First-principles data

- intermetallic Ag2Cu3Al3 in R32, no. 155: PET-OMAD-S (machine-learned potential) softest optical mode frequency at q = 0 (negative if unstable) 39.19 1/cm
- L12 Pd3Sn in Pm-3m, no. 221, (110) plane strained biaxially by +3%, remaining dimensions unchanged: r²SCAN softest optical mode frequency at q = 0 (negative if unstable) 77.83 1/cm
- intermetallic ZrCdGa2 in P4/mmm, no. 123: BEEF-vdW softest optical mode frequency at q = 0 (negative if unstable) 110.0 1/cm
- Mg2Zn3S5 (magnesium zinc sulfide) in R3m, no. 160: PBEsol softest optical mode frequency at q = 0 (negative if unstable) 45.32 1/cm, average ε∞ 5.243, orientationally averaged refractive index in the long-wavelength limit 2.290, birefringence (ne − no) -0.033
- In2AlN2Sb in P3m1, no. 156: PBEsol softest optical mode frequency at q = 0 (negative if unstable) 25.17 1/cm
- Mg3ZnO4 in Pmmm, +2.4% biaxial strain in the (001) plane: PBEsol softest optical mode frequency at q = 0 (negative if unstable) 150.3 1/cm, direction-averaged lattice contribution to the thermal conductivity at room temperature 12.37 W/(m K), directionally averaged lattice thermal conductivity at room temperature without isotope scattering 12.63 W/(m K)
- intermetallic Ti4NbWAl6 in C2/m, no. 12: PBEsol softest optical mode frequency at q = 0 (negative if unstable) 80.00 1/cm
- Ga5N2As3 in I-4m2, no. 119: PET-OMat-S (machine-learned potential) softest optical mode frequency at q = 0 (negative if unstable) 55.79 1/cm